DFT results

Compound  Symmetry  Case  Method  Remark  Result
zinc-blende InP  -  Ni atom occupying an In lattice site (Ni(In)), charge-state-specific ground-state geometry  hybrid DFT (HSE06)  -  charge-state -1 relaxation volume, Fermi level pinned to the valence band edge -15.5 Å^3; relaxation volume of the defect with charge -1, electron chemical potential at the CBM -29.7 Å^3; slope of defect formation energy vs. (001) biaxial tensile strain, charge state -1, Fermi level at VBM 62 meV/%; dE_f/dε for uniaxial stress ∥ [110] (ε > 0 in tension, q = -1, EF = E_VBM, min. over orientations) 19 meV/%; strain coefficient of the formation energy (tension positive) for uniaxial loading along [110] with free lateral relaxation, most positive over orientations, charge -1, Fermi level at EV 43 meV/%
NH3* → NH2* + H* on Ru(10-15) with 0.6 p-cymene molecules per nm² preadsorbed  -  1.69 nm² cell, cymene: p-cymene  rev-vdW-DF2  this method missed its lab check on clean surfaces' barriers; the barrier may be too high, as the path starts above the reactants' lowest state; the search may have missed a lower arrangement of the layer; the clean surface's cell may differ in width  coverage-induced shift of the transition-state energy from its clean-surface value, both relative to the gas phase 0.15 eV
amorphous indium gallium zinc oxide with an atomic ratio of In:Ga:Zn = 2:3:1  -  O atom (bonded to 3 In and 1 Ga at 2.11 to 2.26 Å), quenched structure 6, no defects  DFT (r2SCAN)  such values missed their lab check; a learned potential made the glass  ¹⁷O NMR quadrupolar coupling parameter C_Q 2.88 MHz; EFG tensor asymmetry 0.27
Mo2C  Pbcn  interstitial S (S(i)) diffusion, S replacing C by kick-out at equilibrium, rate-limiting saddle for [001] diffusion, S first shell 5 Mo + 2 C, Mo host atoms displaced off ideal sites  DFT (r2SCAN)  rough, from a coarse k-mesh  V_rel 15.2 Å^3
α-cristobalite SiO2(101) at a single-silanol coverage of 4.9 groups/nm²  -  etch step (*O)TiF3 + HF(g) + H2O(g) → *OH + H2O(g) + TiF4(g) (HF breaking the last Ti-O back bond, with H2O as the proton's relay; once the site has reacted with 2 HF; Ti in place of the reacting Si atom; the site also has a dative bond to *OH), simulation cell of 1.63 nm²  HSE06-D3(BJ)//r2SCAN+rVV10  not checked against measurements  pre-reaction coadsorption energy of the two molecules (negative values indicate binding) -1.40 eV
β-Si3N4 (0001) facet functionalized with NH2 at 6.0/nm² and NH at 6.0/nm²  -  Cl atom (in Cl2H3N2Si; bonded to Si; one of 2 alike) of the adsorbed product of the step N-SiCl3* + N2H4 → N-SiCl2(NHNH2)* + HCl (earlier: SiCl4 binds at N-H and loses Cl as HCl), at a coverage of 0.67/nm²  PBEsol ΔSCF on r2SCAN+rVV10 geometries  its lab check passed, but had no case like this; the product may have lower forms  Cl 2p3/2 binding energy (referenced to the vacuum level of the adsorbate-free surface, calibrated to one measured line) 204.17 eV
Re  P63/mmc  isolated [2-1-10] wire in vacuum, 0.97 nm in diameter,, longitudinal transport at 300 K, 14 atoms per period  PBEsol + non-self-consistent spin-orbit coupling on rescaled r2SCAN geometries  not checked against measurements  conductance in the ballistic limit (Fermi energy shifted by -0.2 eV) 12.5 G₀; conductance in the ballistic limit (Fermi energy shifted by -0.1 eV) 11.6 G₀; conductance in the ballistic limit (Fermi energy shifted by +0.1 eV) 12.5 G₀; conductance in the ballistic limit (Fermi energy shifted by +0.2 eV) 11.9 G₀
wurtzite AlN  -  H–Hf defect pair (H(i)–Hf(Al)), charge -1, spin 1/2, about C1 symmetry, nucleus: Al with 4 N at 1.87 to 1.90 Å, 5.25 Å from the atom with the most spin  hybrid DFT (HSE06)  -  quadrupole coupling constant CQ(²⁷Al) 2.29 MHz; asymmetry parameter of the electric-field-gradient (EFG) tensor 0.78; net unpaired spin inside the atomic Voronoi polyhedron 0.009 electrons; Ns↑ − Ns↓ in the atom's PAW sphere 0.003 electrons; p-orbital spin population in the atom's PAW sphere 0.003 electrons
amorphous indium gallium zinc oxide with an atomic ratio of In:Ga:Zn = 3:1:2  -  In atom (bonded to 5 O; 2.84 Å from the defect) at an O vacancy with one H 4.0 Å away (charge -1; as H on metal; the missing O was bonded to 2 In and 2 Zn; the metals nearest to the vacant site are In at 1.3 Å, In at 1.7 Å, In at 2.8 Å, Zn at 3.8 Å and Ga at 3.8 Å)  DFT (r2SCAN)  such values missed their lab check, which had only other elements; a learned potential made the glass; metals trap two of the electrons, and in HSE06 such forms are almost never as stable as charge +1  QCC C_Q for In-115 436 MHz; EFG tensor asymmetry 0.32
MgSiO3 glass  -  one He atom, static geometry at the minimum-energy site of one simulation cell, centre 2.52 Å from the closest atom of the guest-free glass, closest contact He···Mg = 2.49 Å  r2SCAN+rVV10  a learned potential made the glass; bonds of the glass change  highest harmonic frequency from the guest-only partial Hessian 230 cm-1; 2nd highest harmonic frequency of the guest (host atoms fixed) 210 cm-1; 3rd largest harmonic wavenumber of the guest species with the host immobilized 120 cm-1
clean Si0.25Ge0.75(001)(2×1)  -  gain peak (mostly the Si-H stretch of SiH3 bonded to Si) in the infrared difference spectrum (after less before, reacting groups only, field normal to the surface, 20 cm-1 line width) of the step SiH4(g) → SiH3* + H* (at the two atoms of one dimer (bare Si and bare Si)), in-plane cell area of 2.5 nm²  r2SCAN+rVV10  not checked against measurements; the product may have lower forms  height-matched single-line IR intensity gained per simulation cell 24 km/mol
monoclinic ZrO2  P21/c  Ir atom occupying a Zr lattice site (Ir(Zr)), charge -2, spin 1/2, about C1 symmetry, nucleus: Zr with 7 O at 2.03 to 2.29 Å, 3.81 Å from the atom with the most spin  DD-PBE0 on HSE06 geometries  this charge is never the stable one  net unpaired spin inside the atomic Voronoi polyhedron 0.005 electrons
4H-SiC  -  vacancy–O defect pair (v(C)–O(C)), hexagonal and quasi-cubic C sites, net spin 0 μB at charge 0 and 1 μB at charge -1, metastable configuration at charge 0  r2SCAN + one-dimensional multiphonon theory with HSE06 coupling  such values missed their lab check badly, and real capture can be far faster  direct non-radiative multiphonon capture cross-section for electrons at 300 K, defect initially in charge state 0 7e-16 cm²
ScN  Fm-3m  fully relaxed (110)[1-10] shear deformation  DFT (r2SCAN)  this method missed its lab check; in r2SCAN an instability sets in before the peak  ideal shear strength (ISS) taken as the first peak in true stress 23.1 GPa; ideal-strength-to-shear-modulus ratio 0.152
H/RuAl(110) with Al/Ru termination, H present as an atomic layer  -  H at a coverage of 10.5 × 10¹⁸ atoms m⁻²  rev-vdW-DF2  this method missed its lab check on pure metals  average adsorption energy per hydrogen atom relative to ½ H2(g), exothermic adsorption negative -0.66 eV
Mo3Al  Pm-3n  Ti diffusing by the vacancy mechanism, substituting for Mo, as a complex with a vacant Mo site  DFT (r2SCAN)  -  Bader charge on Ti in the most stable configuration 1.21 e; Ti magnetic moment in the lowest-energy configuration 0 μB; relaxation volume Ω_rel of the lowest-energy state -2.6 Å^3; shortest Ti-Mo distance in the lowest-energy state 2.57 angstrom; shortest Ti-Al distance in the lowest-energy state 2.72 angstrom